First-principles data

Calculations on Ag2TeSe2S (Cc) with r2SCAN+rVV10 yield a mean electron effective mass of 0.45 electron masses.

Calculations on forsterite (magnesium orthosilicate) with r2SCAN yield an elastic constant (C11) of 206 GPa, an elastic constant (C12) of 73.4 GPa, an elastic constant (C13) of 69.0 GPa, an elastic constant (C22) of 240 GPa, an elastic constant (C23) of 70.7 GPa and an elastic constant (C33) of 334 GPa.

Calculations on Zr2Ni9Al (P4/mmm) with r2SCAN yield a mean Bader basin volume (Zr) of 11.9 Å³, a mean Bader basin volume (Ni) of 13.0 Å³ and a mean Bader basin volume (Al) of 5.4 Å³.

With r2SCAN, we obtain for MgAgAs (F-43m) an absorption of a small sphere in water (400 to 700 nm) of 8.8 μm²/μm³ and an absorption of a small sphere in water (700 to 1350 nm) of 2.0 μm²/μm³.

Calculations on LaPdScSe3 (P2_1/m) with r2SCAN yield a colour CIELAB (L*) of 68, a colour CIELAB (a*) of -1, a colour CIELAB (b*) of 1 and a colour CIELAB (C*) of 2.

With r2SCAN, we obtain for Rb2IrF6 (P-3m1) a mean spins with what they induce (Ir) of 1 μB.

With r2SCAN+U, we obtain for Na2CeNpCl8 (P-1) an electrons per atom (filled shells, Ce 5d) of 1.5, an electrons per atom (filled shells, Ce 4f) of 1.2, a band centre from the valence band top (filled shells, Ce 4f) of -0.33 eV, an electrons per atom (filled shells, Np 6d) of 1.6, an electrons per atom (filled shells, Np 5f) of 4.2 and a band centre from the valence band top (filled shells, Np 5f) of -0.32 eV.

Calculations on Y4AuZn2Al (R-3m) with r2SCAN yield a states at the Fermi level of 0.59 per eV per atom.

Calculations on RbKNa2Se2 (P4mm) with HSE06 yield a calculated band gap of 2.99 eV.

With HSE06, we obtain for NbFe4In (F-43m) a calculated band gap of 0.00 eV.

With HSE06, we obtain for SrLaAgTe2Se (Cmcm) a calculated least direct gap of 1.96 eV, a calculated band gap with spin-orbit coupling of 1.43 eV and a calculated least direct gap with spin-orbit coupling of 1.80 eV.

Calculations on BaZnIn4 (Cmcm) with r2SCAN yield an interband ε2 (0.5 eV) of 128, an interband ε2 (0.75 eV) of 75, an interband ε2 (1 eV) of 48, an interband ε2 (1.25 eV) of 40, an interband ε2 (1.5 eV) of 34 and an interband ε2 (2 eV) of 20.

With r2SCAN, we obtain for Li2Sr4Si4ON8 (P4/mnc) an electrons per atom (filled shells, Si 3p) of 1.2, a band centre from the valence band top (filled shells, Si 3p) of -5.11 eV, an electrons per atom (filled shells, O 2p) of 5.4, a band centre from the valence band top (filled shells, O 2p) of -2.59 eV, an electrons per atom (filled shells, N 2p) of 4.7 and a band centre from the valence band top (filled shells, N 2p) of -2.80 eV.

With r2SCAN+U, we obtain for Cu2MnF8 (Fmm2) a largest spin moment within a sphere of 2.45 μB.

With r2SCAN, we obtain for LiTl3Zr2S6 (C2/m) a quadrupole coupling size (Zr) of 1.28 MHz and a highest NQR line (Zr) of 0.362 MHz.

With r2SCAN+U, we obtain for Cu2SnV3(PO4)6 (P1) a volume of 12.3 Å³ per atom.